Calculated properties

## Pd4Pt2Si3 [Amm2, no. 38]
r²SCAN results
DOS within ~0.2 eV of E_F: 0.192 states/eV per atom

## B2 AlCo [Pm-3m, no. 221], -1% biaxial strain parallel to (001)
PBEsol results
DOS within ~0.2 eV of E_F: 0.412 states/eV per atom
average Fermi velocity: 2.899 10⁵ m/s
energy relative to the unstrained structure: 2.362 meV/atom
average in-plane normal stress (+ tensile, − compressive): -3.184 GPa

## Pd [Fm-3m, no. 225], -2% biaxial strain parallel to (001)
r²SCAN results
DOS within ~0.2 eV of E_F: 1.995 states/eV per atom
average Fermi velocity: 2.994 10⁵ m/s
energy relative to the unstrained structure: 5.215 meV/atom
average in-plane normal stress (+ tensile, − compressive): -2.824 GPa

## Ge2PbSi5 [R3m, no. 160]
GFN1-xTB (tight binding) results
DOS within ~0.2 eV of E_F: 0.209 states/eV per atom
G_VRH: 25.79 GPa
aggregate Young's modulus Y (VRH): 68.02 GPa
elastic stiffness c11: 95.86 GPa
elastic stiffness c12: 40.33 GPa
elastic stiffness c13: 44.04 GPa

## HfZrN2 [P4/mmm], on the lattice of HfTiN2
rev-vdW-DF2 results
DOS within ~0.2 eV of E_F: 0.264 states/eV per atom
average Fermi velocity: 11.48 10⁵ m/s

## Cr2PbGeI2, sheet
PBEsol results
remark: doubtful
DOS within ~0.2 eV of E_F: 0.414 states/eV per atom
DOS spin polarization near E_F: 66.94 %

## Ag3In4Sb [Pm]
PBEsol results
DOS within ~0.2 eV of E_F: 0.351 states/eV per atom

## BaNiS2 [P4/nmm, no. 129], uniaxial [110] strain of -1%
RPBE results
remark: doubtful
DOS within ~0.2 eV of E_F: 0.475 states/eV per atom

## rock-salt LuS [Fm-3m, no. 225]
PBE results
DOS within ~0.2 eV of E_F: 0.427 states/eV per atom
average Fermi velocity: 9.104 10⁵ m/s
G_VRH: 42.81 GPa
aggregate Young's modulus Y (VRH): 112.8 GPa
elastic stiffness c11: 258.3 GPa
elastic stiffness c12: 24.78 GPa

## NbW2 [Fmmm, no. 69]
r²SCAN results
DOS within ~0.2 eV of E_F: 0.426 states/eV per atom
average Fermi velocity: 8.105 10⁵ m/s

## Br2CoRhS2, atomically thin sheet, keeping the CoCrS2Br2 lattice
revPBE results
DOS within ~0.2 eV of E_F: 0.298 states/eV per atom

## CoFe [R-3m]
revPBE results
DOS within ~0.2 eV of E_F: 1.127 states/eV per atom
average Fermi velocity: 2.873 10⁵ m/s
DOS spin polarization near E_F: -44.92 %
max. atomic spin moment m_s: 2.450 μB
experiment: CoFe (ordered CsCl type, Pm-3m): ordered moment 3.05 μB (for Fe, approximate)

## Bi [P4/nmm, no. 129]
r²SCAN+D3(BJ) results
remark: doubtful
DOS within ~0.2 eV of E_F: 0.546 states/eV per atom
average Fermi velocity: 14.17 10⁵ m/s
ΔE relative to C2/m: -11.89 meV/atom

## CoAuZn3 [P3m1]
LDA results
DOS within ~0.2 eV of E_F: 0.609 states/eV per atom

## AgMn [Pm-3m, no. 221]
PBEsol results
remark: not the ground state
DOS within ~0.2 eV of E_F: 0.646 states/eV per atom
average Fermi velocity: 5.479 10⁵ m/s
DOS spin polarization near E_F: -49.23 %
max. atomic spin moment m_s: 3.856 μB

## TiWN [Cm], -0.75% biaxial strain in the (001) plane
rev-vdW-DF2 results
DOS within ~0.2 eV of E_F: 0.365 states/eV per atom